Mn2RhPd2 (Cmmm, no. 65) | r²SCAN | G 70 GPa | modulus of elasticity in tension 184 GPa